Computed values

We ran GGA-PBEsol on Mg₂Pb₅S₅Se₂ (Cm) and found that its electron effective mass is 0.23 mₑ.
We ran PBEsol+DMFT on LaCoZn₆ (P4/mmm) (remark: not the ground state) and found that its largest long-lived d-shell local moment in the paramagnetic state is 0.534 μ_B, its largest equal-time local magnetic moment of any d shell is 1.379 μ_B and its quasiparticle mass enhancement factor m*/mb is 1.321.
When Ga₂Al₄As₃Sb₃ (P3m1) is calculated with GGA-PBEsol, the volume per atom is 26.0 Å³/atom.
When Fe₃SiTe₂ (P6₃/mmc) is calculated with HSE03, the theoretical Eg is 0.00 eV.
We ran EAM (force field) on CoPt5 (Amm2) and found that its arithmetic mean of the Voigt and Reuss shear moduli is 63.42 GPa, its VRH Young's modulus is 175.7 GPa, its Poisson's ratio (Voigt–Reuss–Hill average) is 0.386, its polycrystalline longitudinal elastic wave velocity vl is 4.146 km s⁻¹, its transverse acoustic velocity vT in polycrystalline form is 1.790 km s⁻¹ and its Debye characteristic temperature from elastic data is 247.1 K.
When C₁₈H₁₆Cl₂N₄O₂Se₂ (P-1) is calculated with rVV10, the formation energy per atom is -0.19 eV per atom.
We ran HSE on Ba2Al2O5 (Immm) and found that its theoretical density is 3.353 g/cm^3, its mean nearest-neighbor separation is 1.909 Å, its a-axis lattice constant is 4.007 Å, its b-axis length is 6.284 Å, its cell parameter along the c axis is 16.07 Å and its ⟨dNN⟩ (Ba site, 6-fold coordination) is 2.714 Å.
When YTaO₄ (Cmc2₁) is calculated with GGA-PBEsol (remark: doubtful), the electron effective mass is 1.63 mₑ.
When Mn₃Fe₂Pt (P3m1) is calculated with PET-OMat-S (machine-learned potential) (remark: not the ground state), the minimum optical phonon frequency ω_min at the Γ point (imaginary modes negative) is 67.48 cm⁻¹.
We ran GGA-PBEsol on VAl2Fe (I4/mmm) and found that its volume per atom is 13.3 Å³/atom.
When Mo2Cu3 (P4/nmm) is calculated with LDA, the electronic DOS in a window of about ±0.2 eV centered on the Fermi energy is 0.604 states/eV per atom.
When NpN (P6₃/mmc) is calculated with PET-OMat-S (machine-learned potential), the Debye characteristic temperature from elastic data is 218.7 K.
When BaSbAsO₆ (P-31m) is calculated with OFR2, the formation energy per atom is -1.85 eV per atom.
When AgCu2Bi4 (R-3m) is calculated with r²SCAN, the theoretical density is 10.31 g/cm^3, the mean nearest-neighbor separation is 2.804 Å, the a-axis lattice constant is 4.545 Å, the cell parameter along the c axis is 28.92 Å and the mean first-shell distance at the Bi site is 2.937 Å.
When Ta₆PdPt (Pm-3) (uniaxially strained by +1.6% along [111]) is calculated with HSE03, the theoretical Eg is 0.00 eV.
We ran r²SCAN on Mg₄Au₃Sb (I4/mmm) and found that its electronic DOS in a window of about ±0.2 eV centered on the Fermi energy is 0.240 states/eV per atom, its arithmetic mean of the Voigt and Reuss shear moduli is 26.02 GPa, its VRH Young's modulus is 69.91 GPa, its c11 is 111.3 GPa, its c12 is 53.17 GPa and its c13 is 58.08 GPa.
When CaBi₂SnO₆ (P-6m2) is calculated with GGA-PBEsol, the formation energy per atom is -1.63 eV per atom.
When MnFePtNi (P4mm) is calculated with WC (remark: not the ground state), the magnetic moment per atom is 2.00 μB/atom.
When Co₃Ni₇ (C2/m) is calculated with WC (remark: doubtful: it includes the strain energy of another functional's geometry), the formation energy per atom is 0.00 eV per atom.
When SrLaVO₄ (Cmcm) is calculated with HISS (remark: doubtful: it includes the strain energy of another functional's geometry), the total-energy difference E − E_Cmmm is 7.63 meV per atom.
We ran vdW-DF3-opt1 on Nb2SSeTe2 (P3m1) (P3m1 order with 4% unlike pairs) and found that its electronic DOS in a window of about ±0.4 eV centered on the Fermi energy is 0.809 states/eV per atom.
When V₄HgO₁₀ (Amm2) (lattice fixed to that of V₄ZnO₁₀) is calculated with r²SCAN, the mean nearest-neighbor separation is 1.745 Å and the ⟨dNN⟩ (Hg site, 4-fold coordination) is 2.239 Å.
We ran GGA-PBEsol on Ba₄Ir₂AuZn (P-6m2) and found that its electronic DOS in a window of about ±0.2 eV centered on the Fermi energy is 0.772 states/eV per atom.
When Kr (P6₃/mmc) is calculated with HSE06+BSE, the binding energy of the lowest zero-momentum exciton is 2.011 eV, the first bright exciton energy EX is 6.637 eV and the RI at 589 nm (incl. excitons) is 1.452. As measured, Kr (solid, Fm-3m) has an exciton binding energy of 1.53 eV (depends on the exciton model applied) and a refractive index of 1.367 (at 589 nm, 67 K).